Q: What does HSEsol give for CsCuMoSe₄ (I4̄, tetragonal)?
A: The theoretical E_g is 1.74 eV.

Q: What does r2SCAN+U give for Mg₂MnO₃ (P3̄m1, trigonal)?
A: The enthalpy of formation is -2.67 eV/atom.